DFT results

With SevenNet-0+D3(BJ) (machine-learned potential), we obtain for H2Al2TeSeO10 (C2, #5) (remark: doubtful: the cell and its end members may not have kept one structure) an excess enthalpy over a mechanical mixture of C2/c HAlTeO5 and C2/c HAlSeO5 of 7.151 meV atom⁻¹.